With r2SCAN+rVV10, we obtain for a polar Pca2_1 Hf0.5Zr0.5O2(001) slab between the (110) faces of two molybdenum electrodes shorted together (8 cation planes thick, ordered alloy, bcc Mo strained to fit the film, abrupt single-domain model, polarization counted from cubic fluorite, with 1/2 F added for each outermost cation at its top interface, polarized away from the top interface, planes counted from the interface that the polarization points away from) (remark: not checked against measurements) a mean cation Bader charge in cation plane 7 of 2.66 e and a mean cation Bader charge in cation plane 8 of 2.27 e.
With r2SCAN+rVV10, we obtain for a shorted capacitor of wurtzite GaN (0001) between CoAl(110) electrodes (8 cation planes thick, CsCl-type CoAl strained to fit the film, abrupt single-domain model, planes counted from the interface that the polarization points away from) (remark: not checked against measurements) a mean cation Bader charge in cation plane 7 of 1.61 e and a mean cation Bader charge in cation plane 8 of 1.22 e.
With r2SCAN+rVV10, we obtain for a polar Pca2_1 Hf0.5Zr0.5O2(001) slab between the (110) faces of two tungsten electrodes shorted together (8 cation planes thick, ordered alloy, bcc W strained to fit the film, abrupt single-domain model, polarization counted from cubic fluorite, with 1/2 O added and 1/2 H added for each outermost cation at its top interface, polarized away from the top interface, planes counted from the interface that the polarization points away from) (remark: not checked against measurements) a mean cation Bader charge in cation plane 7 of 2.66 e and a mean cation Bader charge in cation plane 8 of 2.29 e.
With r2SCAN+rVV10, we obtain for the Al(111)/w-Al0.67Sc0.33N(0001)/Al(111) capacitor in short circuit (8 cation planes thick, ordered alloy with zigzag chains of the rarer cation, fcc Al strained to fit the film, abrupt single-domain model, with 1/3 O added for each outermost cation at its top interface, polarized toward the top interface, planes counted from the interface that the polarization points away from) (remark: not checked against measurements; an electrode reconstructed) a mean cation Bader charge in cation plane 7 of 2.22 e and a mean cation Bader charge in cation plane 8 of 2.12 e.
With r2SCAN+rVV10, we obtain for the Pt(111)/w-Al0.67Sc0.33N(0001)/Pt(111) capacitor in short circuit (8 cation planes thick, ordered alloy with zigzag chains of the rarer cation, fcc Pt strained to fit the film, abrupt single-domain model, with 1/3 N removed and 1/3 O added for each outermost cation at its top interface, polarized away from the top interface, planes counted from the interface that the polarization points away from) (remark: not checked against measurements) a mean cation Bader charge in cation plane 7 of 2.23 e and a mean cation Bader charge in cation plane 8 of 2.19 e.
With r2SCAN+rVV10, we obtain for a Pca2_1 Hf0.5Zr0.5O2(001) ferroelectric capacitor with Co-terminated CoSi2(001) electrodes under short-circuit boundary conditions (8 cation planes thick, ordered alloy, fluorite-type CoSi2 strained to fit the film, abrupt single-domain model, polarization counted from cubic fluorite, planes counted from the interface that the polarization points away from) (remark: not checked against measurements; the electrode is strained by up to 5.1%) a mean cation Bader charge in cation plane 7 of 2.67 e and a mean cation Bader charge in cation plane 8 of 2.41 e.
With r2SCAN+rVV10, we obtain for a polar Pca2_1 HfO2(001) slab between the N faces of two NbN(111) electrodes shorted together (8 cation planes thick, rocksalt NbN coherently strained to the film, sharp interfaces, no domain walls, polarization with respect to cubic fluorite, plane number increasing across the film in the polarization direction) (remark: not checked against measurements; an electrode reconstructed) a mean cation Bader charge in cation plane 7 of 2.65 e and a mean cation Bader charge in cation plane 8 of 2.58 e.
Calculations on a Pca2_1 Hf0.5Zr0.5O2(001) ferroelectric capacitor with Si-terminated WSi2(001) electrodes under short-circuit boundary conditions (8 cation planes thick, ordered alloy, tetragonal WSi2 strained to fit the film, abrupt single-domain model, polarization counted from cubic fluorite, planes counted from the interface that the polarization points away from) with r2SCAN+rVV10 (remark: not checked against measurements) yield a mean cation Bader charge in cation plane 7 of 2.66 e and a mean cation Bader charge in cation plane 8 of 2.40 e.